cubic FeAu7 (space group Fm-3m) | WC | net magnetic moment μ 0.39 μB per atom
Mg3HgZn4Se8 (space group P3m1), -2% biaxial strain in the (0001) plane | GGA-PBEsol | strain energy Es 6.365 meV atom⁻¹ | mean in-plane stress (negative in compression) -2.043 GPa
rhombohedral BaZrNi2Sb2 (space group R3m) | LDA | formation energy per atom -0.62 eV/atom
tetragonal Ni5CuGa4 (space group P4/mmm) | GGA-PBEsol | density of states N(E) averaged over approximately EF ± 0.2 eV 0.471 states/eV per atom
Sr2RhCoSi2 (space group P-4m2) | LDA | density of states N(E) averaged over approximately EF ± 0.2 eV 0.520 states/eV per atom
AsTe2 (space group C2/m) | PET-OMat-S (machine-learned potential) | cell volume per atom 30.1 Å³ per atom
monoclinic Sr2SiCN4 (space group C2/m), ε_biax = -1.6% in the (001) plane | GGA-PBEsol | longest C bond length in the first coordination shell 1.240 angstrom | (001) out-of-plane strain 3.997 %
tetragonal Mo4NbN4 (space group I4/m) | SOGGA11 | cell volume per atom 10.6 Å³ per atom